Calculated properties

Calculations on an N dangling bond (backed by two Ga and one Al) near the interface of Si3N4 on the polar faces of Al0.25Ga0.75N (1.0 Å into the Al0.25Ga0.75N from interface 2, the N face, (000-1), of Al0.25Ga0.75N against Si3N4, total charge 0, reaction: N-H + H′2 → N-H′ + HH′) with r2SCAN+rVV10 + transition-state theory with a kT/h prefactor (remark: one path at one site in one model; an end point may not be fully relaxed; more than one step, with one saddle converged; not checked against measurements) yield a log10 of the forward rate constant (s⁻¹) from the ZPE-corrected barrier at 125 °C of -6.8 and a log10 of the forward rate constant (s⁻¹) from the ZPE-corrected barrier at 400 °C of 1.5.

With r2SCAN+rVV10, we obtain for monoclinic P21/c Hf0.5Zr0.5O2 co-doped with Sc (12.5%) and Ta (12.5%) on the cation sublattice (stress-free, one quasi-random Hf12Zr12Sc4Ta4O64 cell) (remark: not checked against measurements) an orientationally averaged ε_∞ of 4.82.

Calculations on ScRhGe [Pnma] (r2SCAN structure, axes b < a < c) with LAK yield a G/A (ballistic) across (001) of 0.239 ×10¹⁵ S/m², a G/A (ballistic) across (100) of 0.222 ×10¹⁵ S/m², a G/A (ballistic) across (010) of 0.313 ×10¹⁵ S/m², a G/A (ballistic) across (110) of 0.291 ×10¹⁵ S/m², a G/A (ballistic) across (101) of 0.250 ×10¹⁵ S/m² and a G/A (ballistic) across (011) of 0.310 ×10¹⁵ S/m².

Calculations on substitutional N at the O site in low-density amorphous InGaZnO4 (ρ = 4.75 g/cm³) with DD-PBE0 (remark: a learned potential made the glass; not checked against measurements, and a related check on crystals missed; a single hole may be bound too weakly) yield a standard deviation over sites of the effective correlation energy U of 0.67 eV.

With ωB97M-V/C-PCM//B3LYP-D4, we obtain for Ge–Ge bond oxidation in GeH(GeH3)(OH)-GeH3 (a germanium cluster model) by H2O2 in aqueous solution (3 further explicit waters, etchant at 1 mol/L, an alternative to the lowest path found, one-step oxidation) (remark: this method missed its lab check; probably too high, as this functional overestimates saddles with a long O-O bond; ωB97M-V's barriers for Ge and SiGe are far above those from measured etch rates) a Gibbs energy of activation at 25 °C taken as the largest increase from the reactants or any preceding minimum of 159.3 kJ/mol.

Calculations on the gas-phase reaction Co(nacnac)3 → Co(nacnac)2 + nacnac (nacnac: N,N'-dimethyl-2,4-pentanediiminato) with a collision-limit estimate on ωB97M-V//PBE0-D3(BJ) (remark: not checked against measurements; the functionals disagree widely; at the collision or kT/h limit) yield an upper-limit estimate of log10(k_∞ / s⁻¹) at T = 400 °C of 13.1.

Calculations on CFO* → CO* + F* on W(110) with RPBE//rev-vdW-DF2 (remark: not checked against measurements) yield an energy change of the surface reaction, each species adsorbed on its own of -1.25 eV.

Calculations on CH3N(CH2)CH3 adsorbed on the (110) facet of Al3Ta with Al as the terminating layer with rev-vdW-DF2 (remark: this method missed its lab check) yield a reaction energy to form it from the gases CH4, NH3 and H2 of 1.81 eV.